Simulation summary

Task: estimate the PET-OMAD-S (machine-learned potential) result for Ga4PAs2Sb (I-42m).
Answer: isotropic shear modulus μ (Hill approximation) 38.65 GPa, Hill Young's modulus EH 96.27 GPa, stiffness matrix element C11 99.10 GPa, stiffness matrix element C12 44.25 GPa, stiffness matrix element C13 46.25 GPa and stiffness matrix element C33 95.67 GPa

Q: What does DFT-LDA give for MgRu6As2P2 (Amm2) (+2% biaxial strain parallel to (001))?
A: The computed Eg is 0.00 eV.

Task: estimate the MEAM (force field) result for Fe2CoNi (Pmma).
Answer: atomic volume 11.5 A^3/atom

Q: What does PET-MAD-S 1.6 (machine-learned potential) give for PbSiC2 (P3m1)?
A: The stiffness matrix element C44 is 71.15 GPa, the Poisson's ratio (Voigt–Reuss–Hill average) is 0.245, the aggregate compressional wave velocity VP is 5.919 km/s, the transverse wave speed cT in a polycrystalline solid is 3.442 km/s and the elastic Debye temperature θD is 469.7 K.